Relaxed structures from a DFT study of N on O's site next to a vacancy of La in LaAlO3 (R-3c)

They can include metastable forms, forms that only their symmetry keeps from distorting, and reference structures, such as a clean host or a free molecule. Many lattices were held, and may come from another functional. Learned potentials proposed many of the starting structures, and made any amorphous part.

A supercell with the defect (16 Al, 15 La, 1 N and 47 O atoms, charge +1, net moment 1 μB), relaxed in r2SCAN:
79
Lattice="0 -6.1994 8.7408 -5.3688 3.0997 8.7408 -5.3688 -3.0997 -8.7408" pbc="T T T"
La -5.397 -3.051 -5.462
Al -2.694 -1.567 -4.364
O -4.102 -2.308 -3.354
O -5.375 -4.674 -3.266
O -6.786 -2.38 -3.222
Al -5.368 -3.102 -2.209
O -3.965 -3.853 -1.152
La -2.71 -1.74 -1.161
La -8.059 -1.619 -1.145
O -5.263 -1.434 -1.138
La -5.335 -6.097 -1.026
O -6.633 -3.868 -1.036
Al -10.56 0.01 0.029
Al -5.515 -0.079 0.149
O -1.627 -0.343 0.848
O -6.974 -0.76 0.929
O -5.117 -7.771 1.121
O -6.692 -5.447 1.065
O -4.061 -5.329 1.064
La -5.432 -3.153 1.142
O -2.601 -3.029 1.065
O -8.03 -3.163 1.154
O -9.626 -0.972 1.215
O -4.268 -0.947 1.22
Al -5.406 -6.233 2.161
Al -8.081 -1.572 2.199
Al -2.796 -1.535 2.231
O -1.186 -2.141 3.087
La -8.043 -4.75 3.196
La -2.675 -4.668 3.194
O -6.564 -2.163 3.207
O -8.111 0.045 3.209
O -3.921 -6.821 3.31
O -5.44 -4.631 3.25
La -5.325 0.053 3.289
O -6.594 -7.031 3.369
O -3.881 -2.486 3.41
O -9.237 -2.412 3.41
O -2.766 -0.066 3.362
Al -10.707 -3.091 4.348
Al -5.386 -3.111 4.378
O -1.424 -3.835 5.305
La -5.424 -6.228 5.402
O -6.856 -3.789 5.35
La -8.042 -1.604 5.409
O -4.111 0.842 5.442
O -7.998 -6.216 5.49
O -5.303 -1.58 5.501
La -2.687 -1.48 5.453
O -6.807 0.67 5.495
O -4.208 -4.065 5.608
O -9.534 -3.982 5.569
O -2.709 -6.209 5.771
Al -2.639 -4.488 6.397
Al -8.033 -4.645 6.538
Al -5.374 0.002 6.556
O -2.764 -3.053 7.502
O -6.421 -5.301 7.551
O -3.952 -0.659 7.628
O -5.486 1.627 7.642
O -9.234 -5.537 7.718
O -8.078 -3.112 7.652
La -5.366 -3.049 7.684
O -6.639 -0.831 7.697
O -1.378 -5.252 7.845
Al -8.037 -1.556 8.739
Al -2.683 -1.634 8.757
N -2.29 -5.593 8.853
O -4.14 -2.26 9.75
O -5.454 -4.719 9.879
La -8.026 -4.602 9.876
O -6.784 -2.391 9.884
La -5.326 -0.087 9.853
Al -5.307 -3.143 10.903
O -5.389 -1.51 11.965
O -4.025 -3.765 12.099
O -6.658 -3.861 12.153
Al -2.683 -4.653 13.034
La -5.288 -3.114 14.135

A supercell with the defect (16 Al, 15 La, 1 N and 47 O atoms, charge +1, net moment 1 μB), relaxed in HSE06:
79
Lattice="0 -6.1994 8.7408 -5.3688 3.0997 8.7408 -5.3688 -3.0997 -8.7408" pbc="T T T"
La -5.396 -3.051 -5.467
Al -2.696 -1.566 -4.368
O -4.119 -2.306 -3.374
O -5.387 -4.685 -3.253
O -6.801 -2.391 -3.21
Al -5.368 -3.101 -2.21
O -3.948 -3.849 -1.169
La -2.708 -1.752 -1.171
La -8.063 -1.62 -1.154
O -5.247 -1.425 -1.145
La -5.332 -6.079 -1.021
O -6.615 -3.86 -1.014
Al -10.55 0.009 0.034
Al -5.519 -0.084 0.151
O -1.636 -0.33 0.812
O -6.993 -0.767 0.901
O -4.072 -5.325 1.045
O -5.104 -7.783 1.146
O -6.698 -5.456 1.069
La -5.441 -3.155 1.15
O -2.604 -3.031 1.069
O -8.032 -3.178 1.177
O -9.647 -0.996 1.225
O -4.287 -0.958 1.24
Al -5.405 -6.233 2.164
Al -8.082 -1.572 2.199
Al -2.801 -1.539 2.235
O -1.17 -2.125 3.07
La -8.041 -4.753 3.194
La -2.672 -4.666 3.182
O -5.445 -4.62 3.238
O -6.546 -2.137 3.202
O -8.117 0.059 3.188
O -3.904 -6.794 3.311
La -5.321 0.058 3.289
O -6.58 -7.03 3.387
O -3.862 -2.493 3.432
O -9.218 -2.414 3.438
O -2.763 -0.066 3.361
Al -10.709 -3.093 4.349
Al -5.387 -3.112 4.379
O -6.882 -3.789 5.324
O -1.454 -3.834 5.268
La -5.421 -6.231 5.409
La -8.04 -1.609 5.409
La -2.686 -1.477 5.449
O -4.128 0.839 5.424
O -7.999 -6.225 5.507
O -5.303 -1.594 5.519
O -6.828 0.644 5.5
O -4.231 -4.084 5.62
O -9.564 -4.003 5.591
O -2.707 -6.216 5.793
Al -2.644 -4.486 6.385
Al -8.035 -4.646 6.539
Al -5.373 0.001 6.557
O -6.393 -5.282 7.546
O -2.76 -3.039 7.481
O -8.073 -3.104 7.639
O -3.936 -0.641 7.623
O -5.481 1.642 7.622
O -9.205 -5.54 7.748
La -5.364 -3.046 7.678
O -6.62 -0.829 7.718
O -1.359 -5.228 7.85
Al -8.035 -1.556 8.738
N -2.279 -5.609 8.8
Al -2.682 -1.635 8.757
O -4.154 -2.266 9.728
O -5.468 -4.734 9.903
La -8.023 -4.6 9.875
O -6.798 -2.403 9.892
La -5.326 -0.093 9.855
Al -5.305 -3.145 10.904
O -5.381 -1.5 11.951
O -4.013 -3.748 12.099
O -6.643 -3.858 12.179
Al -2.681 -4.653 13.034
La -5.285 -3.118 14.133

A supercell with the defect (16 Al, 15 La, 1 N and 47 O atoms, charge +1, net moment 1 μB), relaxed in PBEsol:
79
Lattice="0 -6.1994 8.7408 -5.3688 3.0997 8.7408 -5.3688 -3.0997 -8.7408" pbc="T T T"
La -5.387 -3.05 -5.461
Al -2.692 -1.556 -4.362
O -4.123 -2.306 -3.379
O -5.383 -4.687 -3.247
O -6.806 -2.397 -3.21
Al -5.369 -3.099 -2.207
O -3.947 -3.847 -1.168
La -2.709 -1.751 -1.169
La -8.059 -1.619 -1.154
O -5.249 -1.424 -1.155
La -5.33 -6.076 -1.021
O -6.614 -3.861 -1.008
Al -10.553 0.007 0.034
Al -5.509 -0.08 0.144
O -1.65 -0.334 0.82
O -6.999 -0.764 0.892
O -4.079 -5.322 1.046
O -5.101 -7.788 1.144
O -6.7 -5.464 1.065
O -2.593 -3.035 1.07
O -8.025 -3.181 1.185
La -5.441 -3.155 1.152
O -9.653 -1.007 1.231
O -4.288 -0.967 1.237
Al -5.402 -6.232 2.164
Al -8.08 -1.57 2.2
Al -2.793 -1.538 2.231
O -1.159 -2.116 3.071
La -8.042 -4.749 3.198
La -2.672 -4.667 3.184
O -5.456 -4.619 3.235
O -6.536 -2.122 3.202
O -8.12 0.067 3.183
O -3.902 -6.785 3.306
La -5.323 0.059 3.292
O -6.573 -7.039 3.389
O -3.854 -2.502 3.432
O -9.207 -2.417 3.446
O -2.772 -0.067 3.364
Al -10.711 -3.092 4.349
Al -5.385 -3.111 4.379
O -6.889 -3.779 5.319
O -1.46 -3.831 5.261
La -5.422 -6.234 5.407
La -8.04 -1.605 5.415
La -2.684 -1.482 5.448
O -4.13 0.85 5.425
O -7.988 -6.226 5.505
O -5.287 -1.596 5.523
O -6.83 0.631 5.497
O -4.239 -4.099 5.618
O -9.571 -4.011 5.594
O -2.696 -6.232 5.779
Al -2.647 -4.495 6.39
Al -8.032 -4.646 6.542
Al -5.372 0.003 6.558
O -6.391 -5.272 7.54
O -2.772 -3.033 7.476
O -8.081 -3.103 7.64
O -3.931 -0.629 7.628
O -5.498 1.644 7.622
O -9.197 -5.55 7.748
La -5.363 -3.042 7.677
O -6.615 -0.835 7.719
O -1.365 -5.221 7.84
Al -8.034 -1.556 8.741
N -2.308 -5.622 8.787
Al -2.682 -1.63 8.756
O -4.16 -2.263 9.723
O -5.465 -4.735 9.905
La -8.02 -4.603 9.874
O -6.802 -2.411 9.894
La -5.328 -0.094 9.854
Al -5.309 -3.143 10.906
O -5.385 -1.497 11.946
O -4.008 -3.737 12.103
O -6.634 -3.858 12.179
Al -2.68 -4.653 13.039
La -5.285 -3.115 14.135

A supercell with the defect (16 Al, 15 La, 1 N and 47 O atoms, charge +1, net moment 1 μB), relaxed in RPBE:
79
Lattice="0 -6.1994 8.7408 -5.3688 3.0997 8.7408 -5.3688 -3.0997 -8.7408" pbc="T T T"
La -5.388 -3.052 -5.462
Al -2.692 -1.561 -4.363
O -4.117 -2.305 -3.373
O -5.372 -4.682 -3.255
O -6.801 -2.393 -3.214
Al -5.366 -3.1 -2.208
O -3.95 -3.842 -1.16
La -2.709 -1.735 -1.157
O -5.249 -1.421 -1.153
La -8.058 -1.616 -1.15
La -5.332 -6.09 -1.025
O -6.618 -3.868 -1.019
Al -10.567 0.007 0.032
Al -5.503 -0.075 0.139
O -6.99 -0.75 0.902
O -1.655 -0.32 0.858
O -5.1 -7.778 1.126
O -6.705 -5.481 1.059
O -4.074 -5.312 1.059
La -5.434 -3.156 1.147
O -2.578 -3.027 1.063
O -8.013 -3.173 1.172
O -9.649 -1 1.223
O -4.278 -0.964 1.225
Al -5.406 -6.235 2.159
Al -8.077 -1.571 2.199
Al -2.79 -1.537 2.231
O -1.164 -2.122 3.08
La -8.043 -4.752 3.196
La -2.669 -4.67 3.192
O -5.467 -4.627 3.243
O -6.536 -2.125 3.201
O -8.125 0.058 3.189
O -3.907 -6.793 3.307
La -5.322 0.058 3.287
O -6.581 -7.053 3.366
O -3.856 -2.513 3.42
O -9.211 -2.425 3.433
O -2.782 -0.068 3.364
Al -10.708 -3.092 4.348
Al -5.386 -3.111 4.378
O -6.882 -3.767 5.333
O -1.45 -3.828 5.286
La -5.422 -6.236 5.402
La -8.041 -1.599 5.416
O -4.126 0.862 5.438
O -7.982 -6.217 5.489
O -5.273 -1.588 5.51
La -2.684 -1.485 5.452
O -6.822 0.639 5.492
O -4.234 -4.102 5.616
O -9.564 -4.007 5.587
O -2.692 -6.229 5.775
Al -2.647 -4.498 6.401
Al -8.033 -4.646 6.537
Al -5.373 0.001 6.557
O -6.401 -5.281 7.536
O -2.789 -3.043 7.491
O -3.937 -0.629 7.634
O -5.52 1.638 7.637
O -9.219 -5.559 7.725
O -8.095 -3.114 7.652
La -5.358 -3.055 7.683
O -6.622 -0.847 7.703
O -1.393 -5.222 7.85
Al -8.034 -1.556 8.74
Al -2.681 -1.634 8.757
N -2.326 -5.573 8.854
O -4.145 -2.262 9.738
O -5.429 -4.724 9.875
La -8.02 -4.605 9.87
O -6.794 -2.409 9.889
La -5.328 -0.092 9.851
Al -5.302 -3.147 10.901
O -5.395 -1.506 11.957
O -4.006 -3.752 12.089
O -6.638 -3.87 12.162
Al -2.681 -4.654 13.033
La -5.288 -3.114 14.136
